Calculated properties

r²SCAN+rVV10 predicts that RuO4 adsorbed on Mo(110), with half a layer of O in threefold hollows (2×1) (coverage 0.89 per nm², intact) (remark: partly dissociated, with a bond stretched by over 18%; at best metastable, as a reacted form is lower in r2SCAN+rVV10; a bond of the surface opens) has a shortest O-Mo bond length between adsorbate and surface of 2.05 Å and a largest change in Ru–O bond distance upon adsorption of 0.391 Å.